Simulation summary

crystal & symmetry & functional & remark & polycrystalline shear modulus in the Voigt-Reuss-Hill approximation [GPa] & polycrystalline Young's modulus (Hill) [GPa] & c11 [GPa] & c12 [GPa] & c13 [GPa] & c33 [GPa] \\
\hline
LaLi₃ & P4/mmm & PET-OMAD-S (machine-learned potential) & doubtful: the cell is unstable against strain in DFT & 74.24 & 150.1 & 87.45 & 21.06 & 21.39 & 179.9 \\